Calculated properties

crystal; theory; remark; Wad (unrelaxed) [J m-2]; height of the monolayer above the substrate surface [Å]; work function Φ of the contact [eV]; ΔE_vac on adding the sheet [eV]
phosphorene monolayer in contact with zirconium carbide (100); r2SCAN+rVV10; -; 0.727; 2.97; 4.09; 0.432
gallium telluride monolayer in contact with vanadium diselenide; r2SCAN+rVV10; -; 0.255; 3.58; 5.23; -0.308
zirconium nitride chloride monolayer in contact with platinum(111); r2SCAN+rVV10; -; 0.422; 3.16; 5.84; -0.661
tin monoxide monolayer in contact with tantalum disulfide; r2SCAN+rVV10; -; 0.259; 3.44; 6.13; -0.686
antimonene monolayer in contact with nickel ditelluride; r2SCAN+rVV10; -; 0.302; 3.26; 4.67; -0.376
gallium telluride monolayer in contact with gold(100); r2SCAN+rVV10; -; 0.666; 2.69; 5.16; -0.950
molybdenum ditelluride monolayer in contact with lead(100); r2SCAN+rVV10; -; 0.363; 3.46; 3.98; 0.187
monolayer TiS3 on Y(10-10); r2SCAN+rVV10; the sheet didn't stay whole; 11.5; -0.324; 3.42; 1.38
monolayer SnSe2 on TiS2; r2SCAN+rVV10; -; 0.245; 3.31; 6.00; -0.209
molybdenum ditelluride monolayer in contact with scandium(0001); r2SCAN+rVV10; -; 1.55; 2.57; 3.48; 0.744
molybdenum diselenide monolayer in contact with titanium nitride (100); r2SCAN+rVV10; -; 0.874; 2.89; 2.81; 1.23
zirconium diselenide monolayer in contact with niobium diselenide; r2SCAN+rVV10; -; 0.266; 3.35; 5.80; -0.0886
zirconium disulfide monolayer in contact with tantalum disulfide; r2SCAN+rVV10; -; 0.260; 3.26; 6.12; -0.0414
monolayer GeS on HfSiS; r2SCAN+rVV10; -; 0.323; 3.09; 4.69; -0.140
molybdenum disulfide monolayer in contact with tungsten(111); r2SCAN+rVV10; the sheet didn't stay whole; 2.51; 1.78; 4.23; 0.640
tin diselenide monolayer in contact with nickel ditelluride; r2SCAN+rVV10; -; 0.362; 3.01; 4.63; 0.556